First-principles data

A pair made of boron incorporated on the aluminum sublattice and a nitrogen self-interstitial in wurtzite aluminum nitride (q = +2, S = 1/2, approximate Cs symmetry) was studied in DD-PBE0 on HSE06 geometries, where its total spin-up minus spin-down population of the Al atoms equals 0.09 electrons, its total spin-up minus spin-down population of the B atoms equals -0.01 electrons and its total spin-up minus spin-down population of the N atoms equals 0.92 electrons.

Within PBEsol on HSE06 geometries, C on O's site next to C on O's site in alpha-Al2O3 (R-3c) (charge +1, spin 1/2, about C1 symmetry) is found to have a total spin-up minus spin-down population of the Al atoms of 0.25 electrons, a total spin-up minus spin-down population of the C atoms of 0.59 electrons and a total spin-up minus spin-down population of the O atoms of 0.15 electrons.